DFT results

| Formula | Case | Theory | Remark | Result |
|---|---|---|---|---|
| gaseous Ru(CO)3(N2)⁺ | cation of: tricarbonyl(dinitrogen)ruthenium | ωB97M-V//ωB97X-D3(BJ) | - | multiplicity of the most stable spin state 2 |
| gaseous RhClBr⁺ | cation of: bromochlororhodium | ωB97M-V//ωB97X-D3(BJ) | a ground state's spin is unsure | multiplicity of the most stable spin state 3 |
| gaseous Co(SiH2Cl)Cl | - | ωB97M-V//ωB97X-D3(BJ) | - | lowest-energy spin multiplicity 4 |
| gaseous MnCl(CO)3⁻ | anion of: tricarbonylchloromanganese | ωB97M-V//ωB97X-D3(BJ) | - | multiplicity of the most stable spin state 2 |
| gaseous WO2(NMe2)⁺ | cation of: (dimethylamido)dioxotungsten | ωB97M-V//ωB97X-D3(BJ) | - | multiplicity of the most stable spin state 1 |
| gaseous ReOCl3⁻ | anion of: trichlorooxorhenium | ωB97M-V//ωB97X-D3(BJ) | - | multiplicity of the most stable spin state 2 |
| gaseous CrF⁺ | cation of: chromium monofluoride | ωB97M-V//ωB97X-D3(BJ) | - | multiplicity of the most stable spin state 5 |
| gaseous Re(NH2)⁺ | cation of: amidorhenium | ωB97M-V//ωB97X-D3(BJ) | - | multiplicity of the most stable spin state 6 |
| gaseous CoCl2(OMe2)⁻ | in loosely held pieces, anion of: dichloro(dimethyl ether)cobalt | ωB97M-V//ωB97X-D3(BJ) | - | multiplicity of the most stable spin state 3 |
| gaseous Fe(CO)3(N2)⁺ | cation of: tricarbonyl(dinitrogen)iron | ωB97M-V//ωB97X-D3(BJ) | a ground state's spin is unsure | multiplicity of the most stable spin state 4 |
| gaseous SbCl | - | ωB97M-V//PBE0-D3(BJ) | - | multiplicity (2S + 1) of the ground state 3 |
| gaseous HfBr⁻ | anion of: hafnium monobromide | ωB97M-V//ωB97X-D3(BJ) | - | multiplicity of the most stable spin state 3 |
| gaseous Zr(OH) | - | ωB97M-V//PBE0-D3(BJ) | - | multiplicity (2S + 1) of the ground state 2 |
| gaseous VCl3(SMe) | - | ωB97M-V//PBE0-D3(BJ) | - | multiplicity (2S + 1) of the ground state 2 |
| gaseous In(NMe2) | - | ωB97M-V//PBE0-D3(BJ) | - | multiplicity (2S + 1) of the ground state 1 |
| gaseous FeOCl2 | name: dichlorooxoiron | ωB97M-V//ωB97X-D3(BJ) | - | multiplicity of the most stable spin state 5 |
| gaseous InMe(nPr)⁻ | anion of: methyl(propyl)indium | ωB97M-V//ωB97X-D3(BJ) | - | multiplicity of the most stable spin state 1 |
| gaseous Ni(NH2NH)Cl | - | ωB97M-V//ωB97X-D3(BJ) | a ground state's spin is unsure | lowest-energy spin multiplicity 3 |
| gaseous FeCl(CO)3⁻ | anion of: tricarbonylchloroiron | ωB97M-V//ωB97X-D3(BJ) | - | multiplicity of the most stable spin state 3 |
| gaseous HfF2(NH2)⁻ | anion of: amidodifluorohafnium | ωB97M-V//ωB97X-D3(BJ) | - | multiplicity of the most stable spin state 1 |
| gaseous MoCl4(NCMe)2 | name: bis(acetonitrile)tetrachloromolybdenum | ωB97M-V//ωB97X-D3(BJ) | - | multiplicity of the most stable spin state 3 |
| gaseous HfCpCl2⁺ | cation of: dichloro(cyclopentadienyl)hafnium | ωB97M-V//ωB97X-D3(BJ) | - | multiplicity of the most stable spin state 1 |
| gaseous TaF3Cl⁻ | anion of: chlorotrifluorotantalum | ωB97M-V//ωB97X-D3(BJ) | - | multiplicity of the most stable spin state 1 |
| gaseous CoF2(NH2)⁻ | anion of: amidodifluorocobalt | ωB97M-V//ωB97X-D3(BJ) | a structure keeps a stray imaginary mode | multiplicity of the most stable spin state 4 |
| gaseous IrCp(PF3) | name: (cyclopentadienyl)(trifluorophosphine)iridium | ωB97M-V//ωB97X-D3(BJ) | a ground state's spin is unsure | multiplicity of the most stable spin state 3 |
| gaseous MoCl(OEt) | name: chloro(ethoxo)molybdenum | ωB97M-V//ωB97X-D3(BJ) | - | multiplicity of the most stable spin state 5 |
| gaseous MoEtCl | name: chloro(ethyl)molybdenum | ωB97M-V//ωB97X-D3(BJ) | - | multiplicity of the most stable spin state 5 |
| gaseous Ti(NMe2)3⁻ | anion of: tris(dimethylamido)titanium | ωB97M-V//ωB97X-D3(BJ) | a ground state's spin is unsure | multiplicity of the most stable spin state 3 |
| gaseous Fe(CO)3(CNMe)⁻ | anion of: tricarbonyl(methyl isocyanide)iron | ωB97M-V//ωB97X-D3(BJ) | - | multiplicity of the most stable spin state 2 |
| gaseous Ru(cyclo[C(C(CH3)2)CHCHC(CH3)CHCH])(tmm) | tmm: trimethylenemethane | ωB97M-V//ωB97X-D3(BJ) | - | lowest-energy spin multiplicity 2 |
| gaseous IrO2(OH)⁺ | cation of: hydroxodioxoiridium | ωB97M-V//ωB97X-D3(BJ) | - | multiplicity of the most stable spin state 2 |
| gaseous OsBr3⁺ | cation of: osmium tribromide | ωB97M-V//ωB97X-D3(BJ) | - | multiplicity of the most stable spin state 3 |